crystal	system	theory	remark	result
H interstitial in amorphous In2O3	180-atom sample no. 7, Fermi level at the conduction band minimum, against ½H2	HSE06 hybrid DFT	a learned potential made the glass; the activation energy is too high, to judge by measurements	E_f + E_m (lowest formation energy, long-range migration barrier), q = +1 -0.30 eV
hydrogen interstitial (H_i) in a-In-Sn-Zn-O with In:Sn:Zn = 1:1:1	150-atom sample no. 6, Fermi level at the conduction band minimum, against ½H2	HSE06 (relaxed in HSE06)	a learned potential made the glass; the activation energy is too high, to judge by measurements on In-Ga-Zn oxides	E_f + E_m (lowest formation energy, long-range migration barrier), q = +1 0.11 eV
oxygen vacancy in amorphous Ga–Zn–O (Ga:Zn = 5:1)	174-atom sample no. 5, Fermi level at the conduction band minimum, against ½O2	HSE06 hybrid DFT	a learned potential made the glass; not checked against measurements; corrected for the glass's own relaxation	E_f + E_m (lowest formation energy, long-range migration barrier), q = +2 4.79 eV
H_i in a-In-Si-O (In:Si = 14:1)	152-atom sample no. 1, Fermi level at the conduction band minimum, against ½H2	DD-PBE0	a learned potential made the glass; the activation energy is too high, to judge by measurements on In-Ga-Zn oxides	E_f + E_m (lowest formation energy, long-range migration barrier), q = +1 0.15 eV
interstitial H in amorphous In-Zn oxide (In:Zn = 5:1)	174-atom sample no. 4, Fermi level at the conduction band minimum, against ½H2	r2SCAN meta-GGA	a learned potential made the glass; the activation energy is too high, to judge by measurements	E_f + E_m (lowest formation energy, long-range migration barrier), q = +1 -0.48 eV
interstitial H in amorphous In-Ga-Mg oxide (In:Ga:Mg = 1:1:1)	154-atom sample no. 3, Fermi level at the conduction band minimum, against ½H2	r2SCAN meta-GGA	a learned potential made the glass; the activation energy is too high, to judge by measurements on In-Ga-Zn oxides	E_f + E_m (lowest formation energy, long-range migration barrier), q = +1 0.71 eV
hydrogen interstitial (H_i) in a-In-Ga-Zn-O with In:Ga:Zn = 4:2:3	168-atom sample no. 5, Fermi level at the conduction band minimum, against ½H2	r2SCAN meta-GGA	a learned potential made the glass; the activation energy is too high, to judge by measurements	E_f + E_m (lowest formation energy, long-range migration barrier), q = +1 -0.02 eV
interstitial H in amorphous InGaZnO4 (cooled at 270 K/ps)	168-atom sample no. 8, Fermi level at the conduction band minimum, against ½H2	r2SCAN meta-GGA	a learned potential made the glass; the activation energy is too high, to judge by measurements	E_f + E_m (lowest formation energy, long-range migration barrier), q = +1 -0.02 eV
V_O defect in amorphous In-Ga-Zn oxide, In/Ga/Zn = 1/3/2	168-atom sample no. 3, Fermi level at the conduction band minimum, against ½O2	HSE06 (relaxed in HSE06)	a learned potential made the glass; not checked against measurements	E_f + E_m (lowest formation energy, long-range migration barrier), q = +2 4.28 eV
hydrogen interstitial (H_i) in a-In-Ga-Zn-O with In:Ga:Zn = 2:2:1	mean over samples, Fermi level at the conduction band minimum, against ½H2	HSE06 (relaxed in HSE06)	a learned potential made the glass; the activation energy is too high, to judge by measurements	E_f + E_m (lowest formation energy, long-range migration barrier), q = +1 0.25 eV
interstitial H in amorphous In-Ga oxide (In:Ga = 2:1)	180-atom sample no. 5, Fermi level at the conduction band minimum, against ½H2	HISS	a learned potential made the glass; the activation energy is too high, to judge by measurements	E_f + E_m (lowest formation energy, long-range migration barrier), q = +1 0.34 eV
H_i in a-In-Ge-O (In:Ge = 5:1)	155-atom sample no. 1, Fermi level at the conduction band minimum, against ½H2	r2SCAN meta-GGA	a learned potential made the glass; the activation energy is too high, to judge by measurements on In-Ga-Zn oxides	E_f + E_m (lowest formation energy, long-range migration barrier), q = +1 -0.26 eV
hydrogen interstitial (H_i) in a-In-W-Zn-O with In:W:Zn = 3:1:2	155-atom sample no. 3, Fermi level at the conduction band minimum, against ½H2	r2SCAN meta-GGA	a learned potential made the glass; the activation energy is too high, to judge by measurements on In-Ga-Zn oxides	E_f + E_m (lowest formation energy, long-range migration barrier), q = +1 0.32 eV